Calculated properties

[ωB97X-D3(BJ)] the reactant complex of the gas-phase protolysis NbBr5 + (CH3)3CNH2 → Nb((CH3)3CNH)Br4 + HBr, singlet: r_H–Br (bond formed during the reaction) = 2.84 angstrom, H–Br Mayer BO (bond made in the reaction) = 0.00
[r2SCAN] amorphous gallium-zinc oxide (1:2 Ga:Zn), O atom (bonded to 2 Ga and 1 Zn; 2.99 Å from the defect) at an O vacancy holding one H (charge +1; as H on metal; the missing O was bonded to 1 Ga and 3 Zn; nearest metals Ga at 1.8 Å, Zn at 2.3 Å, Zn at 2.4 Å, Zn at 2.5 Å and Zn at 3.6 Å) (remark: such values missed their lab check; a learned potential made the glass): oxygen-17 quadrupolar coupling C_Q = 5.90 MHz, asymmetry ηQ of the quadrupole coupling tensor = 0.37
[HSE06] P on Si's site with added H near the interface of nitrided SiO2 on the polar faces of 4H-SiC, nitrided SiO2/4H-SiC interface 1 (Si face, (0001)), 3.3 Å into the 4H-SiC (remark: one site in one model; the passivant doesn't stay bonded at the defect; not checked against measurements): energy released on binding a free H atom, with the defect in charge state 0 both before and after = 2.34 eV, hydrogen binding energy referenced to the isolated atom (Fermi energy at the center of the 4H-SiC bandgap, positive if favorable) = 0.75 eV, binding energy with respect to free atomic hydrogen for a Fermi level at the 4H-SiC conduction-band edge (positive means favourable) = 2.16 eV
[HSE06] hexagonal lanthanum oxide (space group #164), complex formed by N replacing O and a La vacancy (NO–VLa), charge -3, spin 1/2, on the O site with 6 La at a mean 2.73 Å, about C1 symmetry, nucleus: N with 5 La at 2.42 to 2.77 Å, part of the defect and with the most spin: principal component of A(¹⁴N) with the smallest absolute value = -20.3 MHz, ¹⁴N principal hyperfine coupling constant (middle by magnitude) = -20.6 MHz, largest-magnitude principal value of the ¹⁴N hyperfine tensor = 90.4 MHz, part of the ¹⁴N hyperfine constant a_iso due to core-electron spin polarization = -38.8 MHz
[r2SCAN] amorphous gallium-zinc oxide (2:1 Ga:Zn), Zn atom (bonded to 4 O; to 3 O without the defect; 3.12 Å from the defect) at interstitial H (charge -1; as a hydroxyl; nearest metals Ga at 2.4 Å, Zn at 2.6 Å, Zn at 2.7 Å, Zn at 3.1 Å and Ga at 3.2 Å) (remark: such values missed their lab check; a learned potential made the glass; metals trap two of the electrons; the sign means little, as η is near 1): QCC C_Q for Zn-67 = 24.2 MHz, asymmetry ηQ of the quadrupole coupling tensor = 0.90
[r²SCAN with a full core hole] amorphous In-Ga oxide (In:Ga = 2:1), O atom (neighbours In at 2.12 Å (which has 6 O), In at 2.15 Å (3 O), In at 2.19 Å (6 O); 3.67 Å from the defect) at an O vacancy (charge 0; the missing O was bonded to 4 In; nearest metals In at 1.8 Å, In at 2.1 Å, In at 2.3 Å, In at 2.7 Å and Ga at 3.7 Å), 1 eV broadening, energy scale calibrated to ZnO's measured peak (remark: not checked against measurements; a learned potential made the glass): O K-edge XAS peak cross-section (1st of 3 peaks) = 0.92 Mb, oxygen K-edge photoabsorption cross section at peak 2 of 3 = 0.73 Mb, O K-edge NEXAFS cross section at the 3rd of 3 maxima = 0.44 Mb
[DD-r²SCAN] monoclinic IGZO (space group #10), complex formed by Mg replacing Zn and F at an interstitial site (Mg_Zn–F_i), cation-ordered cell, M = 1 μB at charge 0, M = 0 μB at charge -1 (remark: the same atoms are lower as another defect; such values missed their lab check): relaxation energy in charge state 0, from the equilibrium geometry of charge state -1 = 1.22 eV, Huang–Rhys factor on the q = 0 potential energy surface, starting from the q = -1 structure = 49, ħΩ (charge 0, 0/-1 configuration coordinate) = 21 meV, relaxation energy in charge state -1, from the equilibrium geometry of charge state 0 = 1.89 eV, Huang–Rhys factor on the q = -1 potential energy surface, starting from the q = 0 structure = 52, ħΩ (charge -1, 0/-1 configuration coordinate) = 34 meV
[PBEsol on HSE06 geometries] wurtzite aluminum nitride (space group #186), complex formed by Ga replacing Al and O replacing N (GaAl–ON), charge 0, spin 1/2, about Cs symmetry, nucleus: Al with 4 N at 1.87 to 1.90 Å, 3.09 Å from the atom with the most spin, mean of 2 alike (remark: this charge is never the stable one): quadrupole coupling constant CQ(²⁷Al) = 1.92 MHz, atomic spin population (Voronoi partitioning) = 0.010 electrons
[r²SCAN-D4//ωB97X-D3(BJ)] ligand-exchange pathway from GaF3 + SiCl(CH3)3 to GaClF2 + SiF(CH3)3 in the gas phase (remark: not checked against measurements): enthalpy of reaction at 298 K = -74.5 kJ/mol
[PBEsol ΔSCF on r²SCAN+rVV10 geometries] bare Cu(100) slab, C atom (bonded to 2 H, C and S) of intact adsorbed EtSH, areal coverage of 0.99 per square nanometer (remark: not checked against measurements): core-level C 1s binding-energy shift (relative to C bonded to 2 H, C and S in gaseous EtSH, after adding the adsorbate-free surface's work function) = -1.43 eV
[HSE06 on r²SCAN geometries] GaAlAs2 (P-4m2) with Mg on 12.5% of the Ga sites (1.4×10²¹ cm⁻³), ordered alloy, periodic array of neutral dopants, at the undoped r2SCAN lattice, no spin-orbit coupling (remark: this method missed its lab check): doping-induced increase in optical bandgap = 0.500 eV, hole optical effective mass = 0.533 m₀, bare plasma frequency ωp = 1.88 eV
[LAK on r²SCAN geometries] amorphous oxide with a metal composition of In:Ga:Zn = 2:1:3, H atom (of a hydroxyl; nearest O at 0.987 and 1.83 Å; its O has Zn at 1.99 Å (which has 4 O), Zn at 2.13 Å (4 O), Zn at 2.16 Å (5 O)) at interstitial H (charge +1; as a hydroxyl; nearest metals Zn at 2.3 Å, Zn at 2.5 Å, Zn at 2.5 Å, Zn at 2.6 Å and Ga at 2.8 Å) (remark: such values missed their lab check, which had only other elements; a learned potential made the glass): quadrupolar coupling C_Q(²H) = 0.230 MHz, asymmetry ηQ of the quadrupole coupling tensor = 0.01
[rev-vdW-DF2] Ru(CO)5* → Ru(CO)4* + CO* on Ru(0001) precovered with 5.0 O atoms/nm², simulation cell of 1.59 nm² in the surface plane (remark: this method missed its lab check on clean surfaces' barriers): TS energy vs. gas-phase reactant = -3.66 eV, ΔETS relative to the clean surface (gas-phase reference for both) = 0.85 eV
[r²SCAN with HSE06 band edges] zinc-blende aluminum phosphide, Sr replacing Al (SrAl), μi = μi(pure element) for every species (remark: not converged with the cell's size; not checked against measurements): formation energy with the Fermi level at midgap = 2.03 eV, lowest-formation-energy charge state at midgap = -1 e
[r2SCAN] bixbyite In2O3 (space group Ia-3), Mg on In's site next to Sn on In's site, in its lowest form at each charge (remark: one charge would lose its carrier to a band; not checked against measurements): ε(+1/0) − Ev = -0.03 eV, ∂(ε(+1/0) − E_VBM)/∂P = -1 meV/GPa, pressure coefficient of the (+1/0) transition level relative to the conduction band, as depth below the CBM = 35 meV/GPa
[PBEsol ΔSCF on r²SCAN+rVV10 geometries] Ir(111) slab with a p(2×2) array of O adatoms in threefold fcc positions (¼ monolayer), Ti atom (bonded to 4 I, and to O and 2 Ir of the surface) of intact adsorbed TiI4, areal coverage of 0.98 per square nanometer (remark: its lab check passed, but had no case like this; its calibration, in a metal, may not carry over; at best metastable, as a reacted form is lower; a bond of the surface opens; less sure for a transition metal in a compound): Ti 2p3/2 binding energy (referenced to the Fermi level, calibrated to one measured line) = 454.68 eV
[rev-vdW-DF2] HCO adsorbed on Mo(321) already carrying 2.7 CH2CHCH2 adsorbates per square nanometre, simulation cell of 1.11 nm² in the surface plane: shortest C–Mo bond length between adsorbate and surface = 2.13 angstrom, shortest O–Mo bond length between adsorbate and surface = 2.08 angstrom, C–H bond length in the adsorbate = 1.11 angstrom, C–O bond length in the adsorbate = 1.39 angstrom
[HSE06-D3(BJ)//r²SCAN+rVV10] Si0.5Ge0.5(100) (2×1) reconstruction with one Cl on each atom of the dimers, etch step (*Ge)(*Si)(*SiCl)GeCl + Cl(g) → (*Si)(*SiCl)GeCl2 + *Ge• (Cl• breaking the Ge-Ge back bond), at a site where one Ge atom starts bonded to Cl at 2.16, Si at 2.41, Si at 2.47, Ge at 2.44 Å, 1.22 nm² cell (remark: this method missed its lab check on barriers; its electronic state is in doubt; one random arrangement of the alloy; other bonds change too; semilocal DFT tends to lower or remove radicals' barriers; the saddle may be that of another motion; without the halogen atom's spin-orbit coupling): apparent activation barrier relative to the separated reactants = -0.21 eV
[HSE06 on r²SCAN geometries] amorphous indium-zinc oxide (5:1 In:Zn), O atom (bonded to 3 In; 3.49 Å from the defect) at interstitial H (charge -1; as H on metal; nearest metals In at 1.9 Å, In at 1.9 Å, In at 2.3 Å, In at 3.0 Å and Zn at 3.6 Å) (remark: such values missed their lab check; a learned potential made the glass; usually not the lowest form at this charge): oxygen-17 quadrupolar coupling C_Q = 5.57 MHz
[ωB97M-V//r²SCAN+rVV10] SiMe3(NMe2) adsorbed on fluorinated bixbyite Y2O3(111), with 9.3 F per nm², coverage 0.52 per nm², intact (remark: not checked against measurements; one of several forms of this termination): adsorption energy, negative when adsorption is favourable = -1.03 eV
[HSE06] baddeleyite-type hafnium oxide, complex formed by Nb replacing Hf and an O vacancy (NbHf–VO), charge -3, spin 1, on the O site with 3 Hf at a mean 2.08 Å, about C1 symmetry, nucleus: Hf with 6 O at 2.11 to 2.46 Å and 1 Nb at 2.78 Å, 2.78 Å from the atom with the most spin (remark: the ground state is unsure): atomic spin population (Voronoi partitioning) = 0.051 electrons, s-orbital spin population in the atom's PAW sphere = 0.003 electrons, atomic p spin population ρp (PAW sphere) = 0.003 electrons, d contribution to the site's PAW-sphere spin magnetisation = 0.025 electrons
[ωB97M-V/C-PCM//B3LYP-D4] Si-H cleavage by OH⁻(aq) in SiH2(OH)-H, 3 additional explicit water molecules, 1 M etchant, associative pathway, not the lowest path found (remark: this method missed its lab check): Gibbs free energy barrier at 25 °C (largest rise from the reactants or any preceding minimum) = 61.4 kJ/mol
[a collision-limit estimate on ωB97M(2)//PBE0-D3(BJ)] gas-phase reaction Ta(GeH3)Cl4 → TaCl4 + GeH3 (remark: not checked against measurements): maximum possible log10 k∞ at 200 °C, k∞ in s⁻¹ = -2.0, maximum possible log10 k∞ at 300 °C, k∞ in s⁻¹ = 1.4
[rev-vdW-DF2] the reaction SiH3Cl* → SiH2Cl* + H* on Si-terminated NbSi2(10-12) precovered with 5.2 I per nm², 1.53 nm² cell (remark: this method missed its lab check on clean surfaces' barriers; the saddle has no imaginary mode on a rigid slab; the layer rearranges into a higher form than its reference, and a lower one may exist; getting through the layer probably has a higher barrier): activation barrier relative to the adsorbed reactant = 0.15 eV, activation energy of the reverse reaction from the separately adsorbed products = 0.56 eV, TS energy vs. gas-phase reactant = -0.32 eV
[HSE06] β-silicon carbide, Cu replacing C (CuC), net charge: +2, unpaired electrons: 1 (remark: rough, as its electronic state depends on the k-points): nearest-neighbor Cu–Si distance (3 Si atoms) = 2.20 angstrom, k_stretch(Cu–Si) for the 3 nearest Si atoms = 8.9 eV/Å², interatomic distance r(Cu–Si) to the 4th closest Si atom = 2.20 angstrom, bond-stretching force constant k between Cu and its 4th closest Si atom = 9.7 eV/Å²
[HSE06 on r²SCAN+rVV10 geometries] layered hexagonal (held flat) AlN with O on 6.25% of the anion sites and compensating vacancies on 2.08% of the cation sites, clamped to the wurtzite phase's (0001) plane at -3% biaxial strain, Al47N45O3 cell (remark: not checked against measurements): relative energy with respect to the wurtzite film = 650.1 meV per formula unit
[HSE06-D3(BJ)//r²SCAN+rVV10] GaN(0001) with Cl at three quarters of a monolayer relative to the top Ga layer, ligand transfer Cl* + HCOOH → HCOO* + HCl, which hands HCOO to a top Ga atom (originally bonded to 3 N and 2 Cl), lateral cell area of 1.05 nm² (remark: r2SCAN+rVV10 missed its lab check on barriers; a higher saddle may lie on the way; includes a rearrangement after desorption; the polar slab has an unscreened field): Ea,overall (largest rise from any state to a later one, incl. desorption) = 1.34 eV
[HSE06 ΔSCF on r²SCAN geometries] amorphous indium-gallium oxide (1:1 In:Ga), metal with a share of the trapped electrons at an O vacancy (charge 0) (remark: not checked against measurements; a learned potential made the glass; some sites may ionize in a larger cell; some sites aren't minima in HSE06; some sites include a lasting rearrangement of the glass): ΔEB(In 3d) relative to the In average in the defect-free film (mean of 31 sites where the atom is In) = -0.36 eV, lower end of the range of In 3d binding-energy shifts ΔEb at 31 In sites (zero at the In mean of the film without defects) = -0.96 eV, In 3d core-level shift (CLS) from the mean In 3d BE of the defect-free film, maximum across the 31 sites that are In = 0.18 eV, 1σ width of the In 3d core-level shift (CLS) distribution for the 31 sites where that species is In = 0.29 eV, average In 3d binding energy shift of the 4 In atoms coordinated by 3 O, with respect to the In average in the defect-free film = -0.19 eV, average In 3d binding energy shift of the 20 In atoms coordinated by 4 O, with respect to the In average in the defect-free film = -0.34 eV
[PBEsol on r²SCAN+rVV10 geometries] a free-standing (10-10) film of 10 cation layers cut from α (corundum, R-3c) Ga2O3, indexed on a 5.0 × 5.0 × 13.4 Å cell, with 7 H2O taken up on each face per 67 Å² cell (remark: the same calculation in r2SCAN+rVV10 missed its lab check): E_surf (mean of both faces, relative to the crystal and free H2O at 0 K) = -0.58 J/m2, adsorption energy per H2O relative to the bare film (negative if favorable) = -1.306 eV
[PBEsol] Ni segregated to the coincidence interface between Ru(0001) and Si-terminated 3C-SiC(111), 0.76 nm² of interface per solute atom, surface cell ratio 4:3, relative rotation 30°, residual SiC strain 1.4% / 1.4% (remark: the same calculation in r2SCAN missed its lab check; an idealized interface, with no sites tried inside the SiC; includes a transfer of charge that parted faces wouldn't have): ΔW_sep per solute atom (Rice-Wang), solute on the SiC fracture surface, negative for embrittlement = 0.33 eV
[HSE06] O vacancy near an interface of the HfO2/SiO2/Si(001) stack, 2.8 Å from the second SiO2/HfO2 interface, numbered 3, into amorphous HfO2, 4 Hf bonded (remark: one site in one model; one charge is only metastable; the defect moves or rebonds away from this site; a nearby site is lower; a lower state of another sort isn't counted; a lower structure may be missing; this method missed its lab check): energy of the +2/+1 charge transition level above the valence-band maximum of silicon = 1.15 eV, EC − Et (+2/+1, Si) = -0.02 eV, defect level (+2/+1) above EV of a-HfO2 = 4.37 eV, (+2/+1) charge transition level below the CBM of amorphous HfO2 = 1.18 eV, defect level (+2/+1) above EV of a-SiO2 = 5.01 eV, (+2/+1) charge transition level below the CBM of amorphous SiO2 = 2.47 eV
[r²SCAN+rVV10] F-adsorbed Au(111) (θ = 13.7 F/nm², initially adsorbate-free surface), lateral cell area of 0.87 nm² (remark: a rebuilt layer, which a real surface needn't reach): average Bader charge on added F atoms coordinated to 1 Au = -0.58 e, mean F-Au bond length for added F bonded to 1 Au = 2.027 angstrom